GdTlTe2 (R-3m): theory against experiment

Lattice constant c: calculated: DFT-PBEsol 23.97 Å | expt.: 24.23 Å (α-NaFeO2 type)
Density: calculated: DFT-PBEsol 7.659 g/cm³; DFT-r2SCAN 7.21 g/cm³; r2SCAN+rVV10 7.4 g/cm³ | expt.: 7.26 g/cm³ (α-NaFeO2 type, X-ray density)
Lattice thermal conductivity at 300 K: calculated: r2SCAN+rVV10 1.3 W/(m K) | expt.: 0.5 W/(m K) (thermal conductivity, 298 K, approximate value); 0.3 W/(m K) (thermal conductivity, α-NaFeO2 type, lattice part)
Lattice constant a: calculated: DFT-PBEsol 4.396 Å | expt.: 4.49 Å (α-NaFeO2 type)